Q: What does r²SCAN+U give for CrRhSbO6 (P42nm)?
A: The ρ is 6.46 g/cm³ and the E_hull (compound itself excluded from the hull) is 24 meV/atom.

Task: estimate the r²SCAN+rVV10 result for MnZrSe3 (Fddd).
Answer: magnetization M 0.00 Bohr magnetons per atom

Task: estimate the r²SCAN+rVV10 result for CoAu2Mo2Te5 (P21/m) (remark: the magnetic order is undecided).
Answer: maximum local magnetic moment 2.31 Bohr magnetons, volume magnetization μ_0M 0.00 T, unsigned degree of spin polarisation at E_F 0.00 % and energy by which FM order is favored over the best competing order -7 meV per magnetic atom

Q: What does r²SCAN give for ScHf2TiFe4Sn4 (Pm)?
A: The V/N is 18.2 Å3/atom.

Q: What does AFQMC on cohesion (against r²SCAN) give for BeScON (P3m1)?
A: The cohesive energy correction ΔE_coh from AFQMC is -0.10 eV per atom.

Task: estimate the PBEsol+DMFT at 600 K with a fixed double counting result for cubic GaV4S8 (double counting: fixed, bands: pbesol, kelvin: 600).
Answer: magnetic-ion contribution to the states at the poorer edge of the DMFT gap (0 if there is no gap or a wide band sets it) 0.00 %

Task: estimate the r²SCAN+rVV10 result for Cs4K4CrO5(N3)3F (P1).
Answer: magnetization M 0.00 Bohr magnetons per atom

Task: estimate the r²SCAN+rVV10 result for Bi14Fe12O39 (C2).
Answer: energy of the FM state above the lowest magnetic order (collinear or noncollinear) 270 meV per magnetic atom